When Hf3Nb4N7 [R-3m] (at 6 GPa) is calculated with SOGGA, the density of states N(E) averaged over approximately E_F ± 0.4 eV is 0.387 states/eV per atom.
When hexagonal TiNb2AlC2 [P63/mmc] (under +3.38% shear between [1-100] and [0001]) is calculated with DFT-r2SCAN, the density of states N(E) averaged over approximately E_F ± 0.4 eV is 0.288 states/eV per atom, the energy relative to the unstrained structure is 7.205 meV atom⁻¹ and the shear stress component is 5.211 GPa.
We ran DFT (LDA) on tetragonal holmium monoselenide [I4/mmm] (+2% [100] uniaxial strain) and found that its density of states N(E) averaged over approximately E_F ± 0.4 eV is 4.828 states/eV per atom and its maximum local spin moment is 3.400 Bohr magnetons.
We ran DFT-PBEsol on tetragonal Ir3CuAl4 [P4/mmm] and found that its density of states N(E) averaged over approximately E_F ± 0.4 eV is 0.217 states/eV per atom.
When tetragonal FeCuAl [P4/nmm] (moments aligned in the same direction) is calculated with DFT-HSE06, the density of states N(E) averaged over approximately E_F ± 0.4 eV is 0.267 states/eV per atom, the spin polarization near E_F is -16.49 % and the maximum local spin moment is 2.631 Bohr magnetons.
We ran r2SCAN+rVV10 on trigonal VMo4S4Se6 [P3m1] and found that its density of states N(E) averaged over approximately E_F ± 0.4 eV is 0.519 states/eV per atom, its spin polarization near E_F is 20.10 % and its maximum local spin moment is 1.249 Bohr magnetons.
We ran DFT (LDA) on Ni8As2P [C2/m] and found that its density of states N(E) averaged over approximately E_F ± 0.4 eV is 0.590 states/eV per atom.
We ran rev-vdW-DF2 on hexagonal W3VS8 [P-6m2] and found that its density of states N(E) averaged over approximately E_F ± 0.4 eV is 0.177 states/eV per atom, its spin polarization near E_F is -14.48 % and its maximum local spin moment is 0.643 Bohr magnetons.